DFT results

Within r2SCAN, Be₅Ni₃Zr₄ (Pm) (spin polarization neglected) is found to have a ρ of 6.01 g/cc, an E_coh of 4.97 eV per atom and a Fermi-level density of states of 0.55 per eV per atom.

Within r²SCAN+D4, NbI4 (Cmc21) is found to have a ρ of 5.30 g/cc and a signed distance to the hull of all other phases (positive above) of 6 meV atom⁻¹. In the lab, it shows a density of 5.6 g/cm³.